CsCdAsSe<sub>3</sub> (space group P2<sub>1</sub>/c, #14), As vacancy, under the most favorable growth conditions for the defect | r²SCAN+rVV10 with HSE06 band edges (remark: further charges may be stable) | formation energy in the +2 charge state with the Fermi level at the valence band maximum 0.48 eV | formation energy in the +1 charge state with the Fermi level at the valence band maximum 0.16 eV | formation energy in the 0 charge state with the Fermi level at the valence band maximum 1.46 eV | formation energy in the -1 charge state with the Fermi level at the valence band maximum 2.29 eV | formation energy in the -2 charge state with the Fermi level at the valence band maximum 4.62 eV | formation energy in the -3 charge state with the Fermi level at the valence band maximum 6.81 eV